First-principles data

Si(100)-(2×1), with one OH and one H on each dimer, and every OH on the same side of the row, O atom (in C5H2F6O2; bonded to H and C; accepting an H bond from O, donating an H bond to O) of reacted hexafluoroacetylacetone (enol) (inserted into a surface Si-Si bond), coverage 0.85 per nm²
functional: PBEsol ΔSCF on r²SCAN+rVV10 geometries
remark: its lab check passed, but had no case like this; other products may be lower
core-level O 1s binding energy (from the vacuum level of the adsorbate-free surface, calibrated to one measured line): 538.24 eV

InMe3 adsorbed on Ge(100)-(2×1), with one Cl on each dimer atom, molecular adsorption, coverage 0.78 nm⁻²
functional: ωB97M-V//r²SCAN+rVV10
remark: not checked against measurements; at best metastable, as a reacted form is lower in r2SCAN+rVV10
adsorption energy (negative if bound): -0.43 eV

bond-breaking step that turns adsorbed CH3N(CH3)CHCH(CH3)O into adsorbed CH3CHCHN(CH3)CH3 plus oxygen adatom on Ni/Si-terminated NiSi(111)
functional: optB88-vdW//rev-vdW-DF2
remark: the same calculation in rev-vdW-DF2 missed its lab check
activation barrier from the adsorbed reactant: 1.04 eV

aqueous conversion of [Sb(C2H6O7P2)(OH)(H2O)] (seesaw, singlet, ligand bound by 2 phosphoryl O, protonated at alcohol O and phosphoryl O ×2) to [Sb(C2H6O7P2)(OH)(H2O)2] (square pyramidal, singlet, ligand bound by 2 phosphoryl O, protonated at alcohol O and phosphoryl O ×2), balanced by liquid water; ligand, in any protonation state: 1-hydroxyethane-1,1-diphosphonate
functional: LC-ωPBE-D3(BJ)/SMD//B3LYP-D4 with no outer waters
remark: not checked against measurements
standard Gibbs energy change at 25 °C: 5.5 kJ/mol

TiO2:Al (rutile, 2 Al_Ti + 1 V_O in 12 f.u.), lowest-energy configuration found, zero stress, space group Pm, axes of the ideal rutile cell with a ≤ b
functional: DFT (PBEsol)
remark: the same calculation in PBEsol on the r2SCAN+rVV10 structure missed its lab check
optical permittivity along a: 6.08
optical permittivity along b: 6.08
optical permittivity along c: 7.30

single Mo adatom on Mo(110) with 25% of the surface-layer atoms replaced by Ag
functional: transition-state theory on PBEsol with r²SCAN+rVV10's prefactor
remark: not checked against measurements; the added element's arrangement is assumed
rate per path of hopping in the easiest direction (25 °C): 4.6e-18 s⁻¹
rate per path of hopping in the easiest direction (100 °C): 5.4e-12 s⁻¹
rate per path of hopping in the easiest direction (250 °C): 4.5e-05 s⁻¹
rate per path of hopping in the easiest direction (400 °C): 0.31 s⁻¹

otherwise unpassivated Si(001)-(2×1) with Ge in the topmost layer, reaction AsHC(CH3)3* → AsH* + H* + CH2C(CH3)2(g) (β-hydride elimination; the group's β H atom goes to a surface Ge atom that is three or more bonds from its site) at the two atoms of one dimer (Ge-AsHC(CH3)3 and Ge-H), 2.36 nm² surface cell
functional: rev-vdW-DF2//r²SCAN+rVV10
remark: not checked against measurements
reaction energy (to the separated products): 0.91 eV

gaseous CrI2
functional: PBE0-D3(BJ)
dipole moment: 1.61 D
HOMO energy: -7.16 eV
computed HOMO-LUMO gap: 2.68 eV
zero-point energy: 3.1 kJ/mol
standard entropy at 298 K: 343 J/(mol K)
harmonic wavenumber of the strongest infrared band: 334 cm-1

densified amorphous SiO2, one NH3 molecule
functional: PBE0-D3(BJ) on r²SCAN+rVV10 geometries
remark: not checked against measurements; the glass is a bond-switching model
solution energy at the lowest site (from the free gas, negative if bound, median over 5 cells): -0.61 eV

a-Al2O3 (7.2 OH/nm²), reaction [C6H6N]* + Mo(NtBu)2(NMe2)2 → NMe2* + [C6H6N]Mo(NtBu)2(NMe2) (Mo(NtBu)2(NMe2)2 = bis(tert-butylimido)bis(dimethylamido)molybdenum) at a full inhibitor layer of aniline (bound by aniline + OH* → C6H6N* + H2O; 4.5 per nm²), at a gas pressure of 10 Pa, in a 1.11 nm² simulation cell
functional: transition-state theory on optB88-vdW//r²SCAN+rVV10
remark: not checked against measurements; a higher saddle may lie on the way; a surface atom is drawn up, over an unknown barrier; an inhibitor lifts off the surface, over an unknown barrier; crowded by its periodic images; from a constrained structure, not a true saddle; includes a rearrangement of the surface; one patch of a glass that a learned potential made; the slab has a lower form; the top may be a constrained point on the way into the layer; with estimated vibrations
log10 of the net rate per site in s⁻¹, ignoring competing reactions (150 °C): -37.5
log10 of the net rate per site in s⁻¹, ignoring competing reactions (250 °C): -29.9
log10 of the net rate per site in s⁻¹, ignoring competing reactions (350 °C): -24.7

H at an interstitial site in amorphous In-Ga-Zn oxide (In:Ga:Zn = 3:1:2 at. ratio), 168-atom cell, configuration 4
functional: HSE06 (relaxed in HSE06)
remark: a learned potential made the glass; the activation energy is too high, to judge by measurements
long-range migration barrier from the deepest site (charge +1): 1.24 eV

titanium trialuminide [I4/mmm], Ir-for-Ti substitution (IrTi)
functional: RPBE on r²SCAN geometries
remark: not checked against measurements
solution energy (against bulk Ir and bulk Ti): 0.13 eV

NH2- and NH-covered beta-phase Si3N4(0001) (6.0 and 6.0 per nm², respectively), Cl atom (in Cl3Hf; bonded to Hf; accepting an H bond from N; one of 2 alike) of the adsorbed product of the step N-H* + HfCl4 → N-HfCl3* + HCl, coverage = 0.67/nm2
functional: r²SCAN ΔSCF on r²SCAN+rVV10 geometries
remark: its lab check passed, but had no case like this; the product may have lower forms
core-level Cl 2p3/2 binding energy (from the vacuum level of the adsorbate-free surface, calibrated to one measured line): 201.58 eV

Rh(cyclo[CCHCHCHCH])(CH2CHCHCH2) adsorbed on Rh(111)
functional: r²SCAN+rVV10//rev-vdW-DF2
remark: the same calculation in rev-vdW-DF2 missed its lab check; the slab's lower magnetic state isn't used
formation energy (against Rh(s), CH4(g) and H2(g)): 8.44 eV

CH3NCH2(ads) → CH3NCH(ads) + H(ads) on hexagonal MoSi2(10-11) (Si termination)
functional: optB88-vdW//rev-vdW-DF2
remark: not checked against measurements
reaction energy (each species adsorbed separately): -0.13 eV

a-HfO2 (6.7 OH/nm²), reaction O-H* + Ru(EtCp)2 → O-Ru(EtCp)* + EtCpH (Ru(EtCp)2 = bis(ethylcyclopentadienyl)ruthenium) at a full inhibitor layer of 3-hexyne (bound by hexyne + H* → C6H11*; 2.5 per nm²), less one molecule per cell,, 1.19 nm² supercell
functional: optB88-vdW//r²SCAN+rVV10
remark: not checked against measurements; from a constrained structure, not a true saddle; one patch of a glass that a learned potential made
transition-state energy (relative to the separated reactants): 0.94 eV
shift of the transition-state energy by the inhibitor (inhibited less uninhibited surface, each at its best site): 0.54 eV

a-Ga2O3, O atom (bonded to 3 Ga; 3.52 Å from the defect) (the lower in coupling of 2 such) at an O vacancy (charge +2; the missing O was bonded to 3 Ga; nearest metals Ga at 1.9 Å, Ga at 2.0 Å, Ga at 2.1 Å, Ga at 2.7 Å and Ga at 2.9 Å)
functional: LAK on r²SCAN geometries
remark: such values missed their lab check; a learned potential made the glass
quadrupole coupling C_Q of ¹⁷O: 3.84 MHz

Cl on O's site in amorphous In-Zn oxide (In:Zn = 1:2), at an O site originally bonded to Zn at 1.87 Å, Zn at 1.89 Å, In at 2.13 Å, Fermi level at the conduction band minimum, against ½Cl2 and ½O2
functional: HISS
remark: a learned potential made the glass; not checked against measurements; one site in one model; includes a lasting rearrangement of the glass
formation energy (charge -1): 2.43 eV

La-substituted Al0.75Sc0.25N in the rocksalt structure (La cation-site fraction 4.17%), relaxed lattice parameters and positions (zero stress), one Al34Sc12La2N48 SQS, no configurational averaging
functional: DFT-LDA
remark: not checked against measurements
lattice constant a: 4.211 Å

gaseous GaCl3(CO), name: carbonyltrichlorogallium
functional: binary-encounter-Bethe (BEB) theory on Hartree-Fock orbitals with an ωB97M-V threshold
remark: not checked against measurements
electron-impact ionization rate coefficient (Maxwellian electrons, kT = 2 eV): 1.7e-16 m³/s
electron-impact ionization rate coefficient (Maxwellian electrons, kT = 3 eV): 1.8e-15 m³/s
electron-impact ionization rate coefficient (Maxwellian electrons, kT = 5 eV): 1.5e-14 m³/s
electron-impact ionization rate coefficient (Maxwellian electrons, kT = 10 eV): 8.7e-14 m³/s

amorphous oxide of Ga and Zn in the atomic ratio 1:5, Ga atom (neighbours O at 1.82, 1.84, 1.86 and 1.88 Å; nearest metal Zn at 2.80 Å; 2.32 Å from the defect) at an O vacancy (charge +1; the missing O was bonded to 1 Ga and 3 Zn; nearest metals Zn at 1.4 Å, Zn at 2.1 Å, Zn at 2.2 Å, Ga at 2.3 Å and Zn at 3.4 Å)
functional: HSE06 on r²SCAN geometries
remark: a learned potential made the glass; this form is never the stable one in HSE06
net s spin on the atom (in its PAW sphere): -0.002 electrons
net p spin on the atom (in its PAW sphere): -0.002 electrons
net d spin on the atom (in its PAW sphere): 0.001 electrons

dissociation of adsorbed CH2C into adsorbed CHC and H on Mo/N-terminated β-Mo2N(001)
functional: RPBE//rev-vdW-DF2
remark: not checked against measurements
reaction energy (each species adsorbed separately): 0.58 eV

gas-phase protolysis Ru(dmpd)2 + HCOOH → Ru(HCOO)(dmpd) + Hdmpd, Hdmpd: 2,4-dimethyl-1,3-pentadiene, dmpd: 2,4-dimethylpentadienyl
functional: ωB97M-V//ωB97X-D3(BJ)
Eckart tunneling factor at the highest transition state (100 °C): 1
Eckart tunneling factor at the highest transition state (200 °C): 1
Eckart tunneling factor at the highest transition state (300 °C): 1
Eckart tunneling factor at the highest transition state (400 °C): 1

adsorbed Ag4 cluster on the basal plane of monolayer 1T-HfS2, unreacted with the surface
functional: r²SCAN+rVV10 in VASP
remark: this method missed its lab check
energy of the heaped or upright form less the flat-lying form: -0.53 eV

unsupported (111) nanosheet comprising 5 cationic layers of orthorhombic Pca21-ZrO2, top and bottom surfaces each with 4 NH replacing oxygen per 46 Å² cell, polar direction c
functional: one-shot HSE06 on r²SCAN+rVV10 orbitals and geometries
remark: this method missed its lab check; sensitive to the arrangement of H; the k-mesh can miss a band edge
ionisation energy (from the bulk band edge, polarization's positive face): 5.59 eV
ionisation energy (from the bulk band edge, polarization's negative face): 6.87 eV

bare Cu(111), O atom (bonded to C, and to Cu of the surface; accepting an H bond from O) of intact adsorbed hexafluoroacetylacetone (enol), coverage 1.14 per nm²
functional: RPBE ΔSCF on r²SCAN+rVV10 geometries
remark: its lab check passed, but had no case like this
core-level O 1s binding energy (from the Fermi level, calibrated to one measured line): 530.56 eV

reaction RuO(dmbd)* → Ru(dmbd)* + O* on Ru(10-11), dmbd: 2,3-dimethylbutadiene
functional: RPBE//rev-vdW-DF2
remark: this method puts whole depositions too far uphill
reaction energy (each species adsorbed separately): -0.34 eV

Si4O5N2 (amorphous), one CO2 molecule, transition state, bottleneck of one cell, ring atoms: 6 Si, 3 N and 3 O, center to nearest atom of unperturbed glass: 1.77 Å, shortest contact: 2.40 Å for C–O
functional: r²SCAN+rVV10
remark: a learned potential made the glass; for the intact gas, which may also react with the glass
harmonic wavenumber of the guest with the glass held still (7th highest mode): 250 cm-1
harmonic wavenumber of the guest with the glass held still (8th highest mode): 200 cm-1

the aqueous equilibrium [Ce(OH)(H2O)8]²⁺ ⇌ [Ce(OH)2(H2O)5]⁺ + 2 H2O + H⁺
functional: PBE0-D3(BJ)/SMD//B3LYP-D4 with 12 explicit outer waters
remark: the same calculation in ωB97M-V/SMD missed its lab check; the method's mean absolute error on like measurements is 2.2 log units
pKa at 25 °C: 4.4

gas-phase dissociation GeMe3(NC4H8) → GeMe2(NC4H8) + CH3, ligand: pyrrolidino
functional: r²SCAN-D4//ωB97X-D3(BJ)
remark: not checked against measurements
bond dissociation energy at 0 K: 2.99 eV

amorphous SiOCN with 11% H (modelled as Si40O40N18C10H14), one CO2 molecule, at one cell's lowest site, centred 2.89 Å from the nearest atom of the undisturbed glass, closest contact O to H 2.57 Å
functional: rev-vdW-DF2 on r²SCAN+rVV10 geometries
remark: not checked against measurements; the glass is a bond-switching model; for the intact gas, which may also react with the glass
solution energy (from the free gas, negative if bound): -0.46 eV

H2O impurity (one molecule, intact or as two OH) in amorphous 5:1:3 In-Ga-Zn oxide, averaged over sites bordering voids
functional: r2SCAN meta-GGA
remark: a learned potential made the glass; not checked against measurements, and a related check on crystals missed
energy as two hydroxyls less that as the whole molecule: -0.87 eV